Calculated properties

Within ωB97M-V/SMD//B3LYP-D4, the transition state in the aqueous cleavage of the Si-Cl bond of Si(SiH3)3-Cl (a cluster model of silicon after a halogen's etch) by OH⁻ (3 further explicit waters, etchant at 1 mol/L, direct path with no adduct; at this point: Si-O forms, Si-Cl breaks and 2 H transfers) is found to have a Wiberg bond index of the Si–Cl bond to the leaving group of 0.72, an IAO atomic charge at the Si centre of 0.24 e, an IAO atomic charge on the departing Cl atom of -0.44 e and a Si-O WBO (bond being formed) of 0.09.
Within ωB97M-V/SMD//B3LYP-D4, the first intermediate in the aqueous cleavage of the Si-Cl bond of SiCl3-Cl by water (helped by HF) (3 further explicit waters, etchant at 1 mol/L, associative path; at this point: adduct) is found to have a Wiberg bond index of the Si–Cl bond to the leaving group of 0.60, an IAO atomic charge at the Si centre of 1.29 e, an IAO atomic charge on the departing Cl atom of -0.48 e and a Si–F Wiberg index for the newly created bond of 0.48.
the intermediate in the aqueous cleavage of the Si-Cl bond of Si(SiH3)3-Cl (a cluster model of silicon after a halogen's etch) by water (helped by H3PO4) (3 further explicit waters, etchant at 1 mol/L, associative path; at this point: adduct) was studied in ωB97M-V/SMD//B3LYP-D4, where its Wiberg bond index of the Si–Cl bond to the leaving group equals 0.35, its IAO atomic charge at the Si centre equals 0.33 e, its IAO atomic charge on the departing Cl atom equals -0.64 e and its Si–O Wiberg index for the newly created bond equals 0.40.
Within ωB97M-V/SMD//B3LYP-D4, the first transition state in the aqueous cleavage of the Si-Cl bond of Si(OSiH3)2(OH)-Cl (a cluster model of SiO2 with leftover Cl) by acid hydrolysis with H3O⁺ (3 further explicit waters, etchant at 1 mol/L, associative path; at this point: Si-O forms) is found to have a Wiberg bond index of the Si–Cl bond to the leaving group of 0.72, an IAO atomic charge at the Si centre of 1.77 e, an IAO atomic charge on the departing Cl atom of -0.44 e and a Si-O WBO (bond being formed) of 0.21.
the intermediate in the aqueous cleavage of the Si-Cl bond of SiCl(OH)2-Cl by water (helped by HF) (3 further explicit waters, etchant at 1 mol/L, associative path; at this point: adduct) was studied in ωB97M-V/SMD//B3LYP-D4, where its Wiberg bond index of the Si–Cl bond to the leaving group equals 0.58, its IAO atomic charge at the Si centre equals 1.62 e and its IAO atomic charge on the departing Cl atom equals -0.55 e.
the first transition state in the aqueous cleavage of the Si-Cl bond of Si(SiH3)3-Cl (a cluster model of silicon after a halogen's etch) by water (helped by HF) (3 further explicit waters, etchant at 1 mol/L, associative path; at this point: Si-O forms) was studied in ωB97M-V/SMD//B3LYP-D4 (remark: the vibrations don't confirm a saddle), where its Wiberg bond index of the Si–Cl bond to the leaving group equals 0.66, its IAO atomic charge at the Si centre equals 0.24 e, its IAO atomic charge on the departing Cl atom equals -0.47 e and its Si-O WBO (bond being formed) equals 0.14.
Within ωB97M-V/SMD//B3LYP-D4, aqueous Si(OSiH3)(OH)2-Cl (before any attack on the bond shown by the dash) is found to have a Wiberg bond index of the Si–Cl bond to the leaving group of 0.83, an IAO atomic charge at the Si centre of 1.81 e, an IAO atomic charge on the departing Cl atom of -0.38 e, a highest occupied orbital eigenvalue ε_H of -11.325 eV and an ε_LUMO (orbital may be diffuse) of 0.578 eV.
the second transition state in the aqueous cleavage of the Si-Cl bond of Si(OSiH3)2(OH)-Cl (a cluster model of SiO2 with leftover Cl) by HF (3 further explicit waters, etchant at 1 mol/L, associative path; at this point: Si-Cl breaks) was studied in ωB97M-V/SMD//B3LYP-D4, where its Wiberg bond index of the Si–Cl bond to the leaving group equals 0.33, its IAO atomic charge at the Si centre equals 1.88 e and its IAO atomic charge on the departing Cl atom equals -0.67 e.
the transition state in the aqueous cleavage of the Si-Cl bond of Si(OSiH3)3-Cl (a cluster model of SiO2 with leftover Cl) by water (3 further explicit waters, in pure water, direct path with no adduct; at this point: Si-O forms, Si-Cl breaks and 2 H transfers) was studied in ωB97M-V/SMD//B3LYP-D4, where its Wiberg bond index of the Si–Cl bond to the leaving group equals 0.68, its IAO atomic charge at the Si centre equals 1.77 e, its IAO atomic charge on the departing Cl atom equals -0.43 e and its Si-O WBO (bond being formed) equals 0.18.
Within ωB97M-V/SMD//B3LYP-D4, the second transition state in the aqueous cleavage of the Si-Cl bond of SiCl(OH)2-Cl by water (helped by HF) (3 further explicit waters, etchant at 1 mol/L, associative path; at this point: Si-Cl breaks and 3 H transfers) is found to have a Wiberg bond index of the Si–Cl bond to the leaving group of 0.29, an IAO atomic charge at the Si centre of 1.70 e and an IAO atomic charge on the departing Cl atom of -0.73 e.
the second transition state in the aqueous cleavage of the Si-Cl bond of SiCl3-Cl by OH⁻ (3 further explicit waters, etchant at 1 mol/L, associative path; at this point: Si-Cl breaks) was studied in ωB97M-V/SMD//B3LYP-D4, where its Wiberg bond index of the Si–Cl bond to the leaving group equals 0.43, its IAO atomic charge at the Si centre equals 1.32 e and its IAO atomic charge on the departing Cl atom equals -0.59 e.
Within ωB97M-V/SMD//B3LYP-D4, the first transition state in the aqueous cleavage of the Si-Cl bond of Si(OSiH3)(OH)2-Cl (a cluster model of SiO2 with leftover Cl) by HF (3 further explicit waters, etchant at 1 mol/L, associative path; at this point: Si-F forms and 2 H transfers) is found to have a Wiberg bond index of the Si–Cl bond to the leaving group of 0.74, an IAO atomic charge at the Si centre of 1.77 e, an IAO atomic charge on the departing Cl atom of -0.43 e and a Si-F WBO (bond being formed) of 0.18.